{"formula": "monoclinic K3Pm2TbS6", "sg": "C2/m", "xc": "r2SCAN+rVV10", "electron mass parallel to the b-axis [m_e]": 0.50, "conduction-band effective mass along a [m_e]": 0.50, "me* (⊥ ab) [m_e]": 0.72}
{"formula": "orthorhombic KLu2CuS4", "sg": "Cmcm", "xc": "r²SCAN", "conduction-band effective mass along a [m_e]": 0.29, "electron mass parallel to the b-axis [m_e]": 1.0, "conduction-band effective mass along c [m_e]": 2.9}
{"formula": "KBeSbSe3", "sg": "P21/m", "xc": "r2SCAN+rVV10", "me* (2° from [101]) [m_e]": 0.45, "electron mass parallel to the b-axis [m_e]": 0.69, "me* along [10−1] [m_e]": 16}
{"formula": "monoclinic CsHgBeF6", "sg": "C2", "xc": "r²SCAN", "conduction-band effective mass along a [m_e]": 13, "conduction-band effective mass along c [m_e]": 33}
{"formula": "monoclinic C13H13ClN2O3", "sg": "P2_1", "xc": "r2SCAN+rVV10", "electron mass parallel to the b-axis [m_e]": 2.2, "conduction-band effective mass along a [m_e]": 4.0}
{"formula": "Sr2Sb2O5", "sg": "Pnma", "xc": "r²SCAN", "conduction-band effective mass along c [m_e]": 0.24, "electron mass parallel to the b-axis [m_e]": 1.1, "conduction-band effective mass along a [m_e]": 7.3}
{"formula": "KRhIO6", "sg": "P312", "xc": "r²SCAN", "effective mass of conduction electrons within the a–b plane [m_e]": 4.3}
{"formula": "monoclinic PaMo5O16", "sg": "P2", "xc": "r2SCAN+U", "electron mass parallel to the b-axis [m_e]": 1.4, "electron effective mass in a direction tilted 3 degrees from the c axis [m_e]": 3.4, "me* (3° from a*) [m_e]": 14}